* Si(NH₂)F₂-NHSiH₃ + H2O reaction in aqueous solution (Si–N cleavage, silicon nitride cluster model), 3 additional explicit water molecules, pure water, associative pathway, not the lowest one found: ωB97M-V/SMD//B3LYP-D4 (remark: this method missed its lab check; the vibrations don't confirm a saddle; ωB97M-V's Si-N barriers are far below those from measured etch rates) Gibbs energy barrier at 25 °C (largest rise from the reactants or any minimum reached first) 72.6 kJ/mol
* Cu_6 cluster on hydroxylated α-Al₂O₃(0001) with 15.3 bridging OH groups per nm², lowest-energy isomer identified, without surface reaction: HSE06+D3(BJ)//r2SCAN+rVV10 (remark: the same calculation in r2SCAN+rVV10 missed its lab check) binding energy per atom against isolated adatoms (positive if bound) 1.31 eV, binding energy per atom against free atoms (positive if bound) 2.12 eV, energy to split into adsorbed clusters of 4 and 2 atoms 1.82 eV